Calculated properties

Boltzmann equation in PET-OMat, on a structure that the potential relaxed and DFT didn't gives Fe2Al2As2O9 [Pbam, no. 55] (temperature: 300) a Λ_50 at room temperature (phonon BTE, MLIP) of 44.6 nm, a lattice thermal conductivity along the a axis at room temperature from the Boltzmann transport equation with a machine learning interatomic potential of 4.99 W/(m·K) and a MLIP-BTE κ_l ∥ b at room temperature of 7.36 W/(m·K).
r2SCAN+rVV10 predicts that Si7Se2 [I-4m2, no. 119] has a V/N of 21.9 Å^3/atom.
r2SCAN+rVV10 predicts that PbSnGeTe3 [Cm, no. 8] has a density ρ of 6.95 g/cm³, a formation energy with respect to competing phases of 28 meV per atom and an energy of cohesion of 3.28 eV atom⁻¹.
G0W0 with the Bethe-Salpeter equation (from r2SCAN) gives CaLu2O4 [Pnma, no. 62] a calculated E_g^opt (G0W0+BSE) of 5.70 eV, a G0W0-BSE energy of the first direct exciton of 5.70 eV and a calculated binding energy of the exciton associated with the optical gap of 0.46 eV.
DFT (r2SCAN) gives the (001) surface plane of Hf2N2Te [Immm, no. 71] (remark: may be polar) a γ_surf of 1.45 J/m².
hybrid DFT (HSE06) gives Cs4Zn7Sn6Sb10 [R3c, no. 161] a total magnetic moment per atom of 0.00 μB per atom.
r2SCAN+rVV10 gives CsGeH3 [R3m, no. 160] a V/N of 19.0 Å^3/atom.
DFT (r2SCAN) gives ScZr4B4C3 [P-3m1, no. 164] a shear modulus of elasticity of 192 GPa and a Young's modulus of elasticity of 445 GPa.
r2SCAN+rVV10 gives Be2TeSe [P-4m2, no. 115] (temperature: 300, grain: 20) a largest principal value of the r2SCAN BTE lattice thermal conductivity tensor at room temperature of 54.06 W/(m·K), an average LTC at room temperature excluding isotope scattering, from r2SCAN Boltzmann transport calculations of 73.15 W/(m·K), a 4ph scattering rate Γ_4ph normalised by the total rate for heat-carrying modes at room temperature (BTE with r2SCAN force constants) of 6.4 %, a phonon mean-free-path at a normalised accumulated thermal conductivity of 0.5 at room temperature (Peierls–Boltzmann equation, r²SCAN) of 128.7 nm, a phononic thermal conductivity κ_ph parallel to the crystallographic a axis at room temperature from the BTE at the r2SCAN level of 54.06 W/(m·K) and a b-axis lattice thermal conductivity at room temperature from the Boltzmann transport equation with r2SCAN of 54.06 W/(m·K).
DFT (r2SCAN) gives BeMoTe [Cmcm, no. 63] a calculated VBM–CBM gap of 0.00 eV.
Boltzmann equation in r2SCAN gives BaLaGaO4 [P212121] (temperature: 300) a mean κ_lat at room temperature obtained by solving the phonon Boltzmann equation with r2SCAN force constants of 2.00 W/(m·K), a r2SCAN Boltzmann-transport lattice thermal conductivity anisotropy (highest/lowest direction) at room temperature of 1.11, a r2SCAN average phonon linewidth-to-frequency ratio at room temperature of 3.3 % and an off-diagonal fraction κ_OD/κ_L at room temperature (BTE, r2SCAN) of 22.14 %.
DFT (r2SCAN) gives Mn4Ga3Ge [I4/mmm] a total magnetic moment per atom of 0.00 μB per atom.
DFT (r2SCAN) predicts that the (011) surface plane of LaCu2O4 [C2/m, no. 12] has a γ_surf of 0.60 J/m².
r2SCAN+rVV10 gives NaLiCa4Sb2O2 [P-4m2, no. 115] a V/N of 21.7 Å^3/atom.
DFT (r2SCAN) gives Sc2GeTe3Se [R3m, no. 160] an E_form of -1.08 eV atom⁻¹.
Boltzmann transport with scattering in proportion to the density of states (r2SCAN's bands fitted to HSE06's, with spin-orbit coupling) gives Li3ScTi4Co2Ni3Ge5 [P1, no. 1] a Seebeck coefficient at 600 K and an electron concentration of 10²¹ cm⁻³ with a scattering rate proportional to the density of states of -84 μV/K and a p-type Seebeck coefficient S (p = 10²¹ cm⁻³, T = 600 K, τ⁻¹ ∝ DOS) of 120 μV/K.